Cl-covered Si(001)-2×1, strained by +1.5% in its plane, reaction Ge (second layer) + Si (top layer) → Ge (top layer) + Si (second layer) (direct exchange between the top two layers; the two bonded atoms swap places directly, with no adatom or vacancy to help), 2.44 nm² cell by transition-state theory on r²SCAN+rVV10 (remark: not checked against measurements) → log10 of the rate constant in s⁻¹ at 400 °C -12.5, log10 of the rate constant in s⁻¹ at 600 °C -6.4, log10 of the rate constant in s⁻¹ at 800 °C -2.7, log10 of the rate constant in s⁻¹ at 1000 °C -0.1
clean GaAs(110), reaction Al(CH3)3(g) → Al(CH3)2* + CH3* (dissociative adsorption; Al(CH3)2 goes to the Ga atom and CH3 to the As atom) at two top atoms that surface each other across a trough (bare Ga and bare As), 1.35 nm² cell by transition-state theory on rev-vdW-DF2//r²SCAN+rVV10 (remark: r2SCAN+rVV10 missed its lab check on barriers) → log10 of the rate coefficient in s⁻¹ for crossing the barrier out of the adsorbed state at 400 °C -1.5, log10 of the rate coefficient in s⁻¹ for crossing the barrier out of the adsorbed state at 550 °C 1.2, log10 of the rate coefficient in s⁻¹ for crossing the barrier out of the adsorbed state at 700 °C 3.1
silanol-terminated SiO2(101) in the α-cristobalite structure, αOH = 4.9 OH/nm² (single silanols only), reaction O-AlMe(OiPr)* → O-AlHMe* + Me2C=O (β-hydride elimination; following O-H* + AlMe2(OiPr) → O-AlMe(OiPr)* + CH4; the grafted Al is bonded to one O and one OH of the surface), 1.63 nm² surface cell by transition-state theory on r²SCAN+rVV10 (remark: not checked against measurements; a higher saddle may lie on the way; the products lie above the transition state) → log10 of the rate constant in s⁻¹ at 100 °C -16.7, log10 of the rate constant in s⁻¹ at 200 °C -10.3, log10 of the rate constant in s⁻¹ at 300 °C -6.1, log10 of the rate constant in s⁻¹ at 400 °C -3.1
(0001) surface of β-Si3N4 terminated by NH2 (6.0 nm⁻²) and NH (6.0 nm⁻²), etch step (*N)2(*NH)Si(CH3) + HF(g) + H2O(g) → (*N)2(*NH)SiF + CH4(g) + H2O(g) (HF replacing CH3, with H2O as the proton's relay), 1.50 nm² surface cell by transition-state theory on r²SCAN+rVV10 (remark: this method missed its lab check on barriers) → common logarithm of the rate coefficient in s⁻¹ for crossing the barrier from the adsorbed state at 25 °C -18.1, common logarithm of the rate coefficient in s⁻¹ for crossing the barrier from the adsorbed state at 250 °C -5.0, common logarithm of the rate coefficient in s⁻¹ for crossing the barrier from the adsorbed state at 600 °C 2.0
hydroxylated monoclinic HfO2(001), with 7.6 bridging OH per nm², reaction O-H* + (O)2HfCl2* → (O)3HfCl* + HCl (later ligand exchange; following O-H* + HfCl4 → O-HfCl3* + HCl and then O-H* + O-HfCl3* → (O)2HfCl2* + HCl; the grafted Hf is bonded to three O of the surface; one surface proton has also moved), 1.06 nm² cell by transition-state theory on HSE06-D3(BJ)//r²SCAN+rVV10 (remark: r2SCAN+rVV10 missed its lab check on barriers; may be largely strain; the products lie above the transition state; the saddle may be that of another motion) → log10 of the rate constant in s⁻¹ at 100 °C -5.3, log10 of the rate constant in s⁻¹ at 200 °C -1.2, log10 of the rate constant in s⁻¹ at 300 °C 1.5, log10 of the rate constant in s⁻¹ at 400 °C 3.4
(000-1)-oriented 4H-SiC with an otherwise H-saturated surface, reaction CH3* + H* → CH2* + H2(g) (elimination from an adsorbed fragment; the group's H leaves with the other site's H) at two neighbouring top atoms (C-CH3 and C-H), 0.98 nm² supercell by transition-state theory on r²SCAN+rVV10 (remark: not checked against measurements) → log₁₀(k/s⁻¹) for barrier crossing at 1100 °C 1.3, log₁₀(k/s⁻¹) for barrier crossing at 1350 °C 3.5, log₁₀(k/s⁻¹) for barrier crossing at 1600 °C 5.1
Si(111), with one H on each top Si atom, reaction Si-H* + InMe3 → Si-InMe2* + CH4 (ligand exchange on a hydrogen-ended surface), 1.15 nm² cell by transition-state theory on HSE06-D3(BJ)//r²SCAN+rVV10 with a CCSD(T) cluster correction (remark: not checked against measurements) → common logarithm of the rate coefficient in s⁻¹ for reaction from the adsorbed state at T = 300 °C -0.4, common logarithm of the rate coefficient in s⁻¹ for reaction from the adsorbed state at T = 400 °C 1.3
bare Ir(111) surface, reaction Me* → CH2* + H* (ligand's decomposition on a metal; following CH4 → Me* + H), 1.02 nm² surface cell by transition-state theory on RPBE//r²SCAN+rVV10 → log10 of the rate constant in s⁻¹ at 100 °C 6.7, log10 of the rate constant in s⁻¹ at 200 °C 7.8, log10 of the rate constant in s⁻¹ at 300 °C 8.5, log10 of the rate constant in s⁻¹ at 400 °C 9.1